Task: estimate the r2SCAN shifted to the HSE06 gap with spin–orbit coupling result for YbClF in P4/nmm.
Answer: ordinary refractive index at 589 nm 2.02 and index of refraction for c-polarized light (589 nm) 1.89

Task: estimate the DFT (r2SCAN) result for Mg2Ag7In2 in Imm2.
Answer: dNN(Ag–Ag) 2.77 angstrom, dNN(Mg–Ag) 2.86 angstrom and dNN(Ag–In) 2.88 angstrom

Task: estimate the r2SCAN+U shifted to the HSE06 gap result for Na3Ni(CO3)(PO4) in P21/m.
Answer: energy at which direct absorption first reaches 1 per micrometre 5.65 eV, calculated offset of the absorption onset above the band gap 0.02 eV, energy at which direct absorption first reaches 10 per micrometre 5.98 eV, α_dir(589 nm) 0.00 per μm and ideal solar cell efficiency for a 0.5 μm thick absorber with direct absorption only 0.0 %

Q: What does DFT (r2SCAN) give for La2Mg6Ge3 in P-62m?
A: The avg. Bader vol. (La) is 25.7 Å3, the avg. Bader vol. (Mg) is 9.1 Å3 and the avg. Bader vol. (Ge) is 42.7 Å3.

Q: What does DFT (r2SCAN) give for BiGaV2O8 in P-3m1?
A: The avg. Bader vol. (Bi) is 17.5 Å3, the avg. Bader vol. (Ga) is 6.9 Å3, the avg. Bader vol. (V) is 7.6 Å3 and the avg. Bader vol. (O) is 15.5 Å3.

Task: estimate the r2SCAN shifted to the HSE06 gap result for SrYCuS3 in Pnma.
Answer: calculated offset of the absorption onset above the band gap 0.62 eV, energy at which direct absorption first reaches 10 per micrometre 3.94 eV, α_dir(589 nm) 0.00 per μm and ideal solar cell efficiency for a 0.5 μm thick absorber with direct absorption only 5.7 %

Task: estimate the r2SCAN shifted to the HSE06 gap result for K4Y3BiO8 in R-3m.
Answer: n∞ 1.93, high-frequency dielectric constant 3.72, optical constant n at 589 nm 1.98, long-wavelength refractive-index anisotropy 0.099, optical birefringence at 589 nm 0.104 and Vd 27

Q: What does DFT (r2SCAN) give for Pd2GeAs in Pmc2_1?
A: The electric field gradient (EFG) Vzz at germanium nuclei is -6.99 ×10²¹ V/m², the EFG asymmetry (Ge) is 0.92, the Ge quadrupolar coupling constant CQ (absolute value) is 33.2 MHz, the highest NQR transition frequency for Ge is 5.13 MHz, the electric field gradient (EFG) Vzz at arsenic nuclei is 6.54 ×10²¹ V/m² and the EFG asymmetry (As) is 0.93.